Q: What does r2SCAN+rVV10 give for the reaction Ti-O + CH3OH → Ti-OCH3 + H-O of one molecule with one Ti-O bond in a-TiO2 (in the activated complex formed at one typical 1.96 Å bond, where the attacked Ti has 6 O ligands and the departing O binds 3 Ti at 99° and 102° to that bond) (remark: a learned potential made the glass; other bonds change too; the attacked bond doesn't fully break)?
A: The distance from the attacked Ti to the leaving O is 2.18 Å, the distance from the attacked Ti to the molecule's O is 1.96 Å, the distance from the molecule's O to the transferred H is 1.53 Å and the distance from the leaving O to the transferred H is 1.01 Å.

Task: estimate the r2SCAN+rVV10 result for the reaction Ti-O + NH3 → Ti-NH2 + H-O of one molecule with one Ti-O bond in a-TiSi2O6 (at one 1.79 Å bond picked as typical, with the attacked Ti bonded to 4 O, and the leaving O to 1 Si and 1 Ti at an angle of 129° to the bond, with the molecule beside it, before it reacts) (remark: a learned potential made the glass; other bonds change too).
Answer: distance from the attacked Ti to the leaving O 1.82 Å, distance from the attacked Ti to the molecule's N 3.96 Å, distance from the molecule's N to the transferred H 1.02 Å and distance from the leaving O to the transferred H 3.68 Å